## Cd2HgZn3Se6 in P3m1, #156, Sb-on-Cd substitution (site 2 of 2), doped with 12.5% antimony
DFT-PBEsol results
remark: doubtful: the moment doesn't fit the electron count, so bands are partly filled on this k-mesh
net spin magnetization integrated over the cell: 0.778 μ_B
maximum site-projected spin moment: 0.180 μ_B

## (010)-oriented β-SrHN surface, t_film = 3.9 Å
DFT (LDA) results
ionization potential (IP): 2.96 eV

## ordered GaP0.4Sb0.6 in R3m, #160
DFT-PBEsol results
bulk modulus K: 61 GPa

## Mg2ZnS3 in Cc, #9, Cd-on-Zn substitution, 1 out of 6
B3LYP results
calculated width of the largest electronic gap close to EF: 4.358 eV
calculated energy separation between the highest filled and lowest empty states: 4.358 eV

## Hf5S3Se5Te2 in P3m1
HSE06+D3(BJ) results
mean density of states in a window of roughly ±0.4 eV centred on EF: 0.161 states/eV per atom

## Ba2S5O in C2, #5
DFT-PBEsol results
remark: doubtful: two programs disagree under PBEsol
effective mass of electrons: 0.94 m0

## GeSbTe3, sheet
r²SCAN+SOC results
mean density of states in a window of roughly ±0.4 eV centred on EF: 0.479 states/eV per atom

## HfPd9Sn2 in P4/mmm, #123, Zn-on-Sn substitution, 1 out of 4
WC results
remark: doubtful: it includes the strain energy of another functional's geometry
substitution energy E_sub: 0.45 eV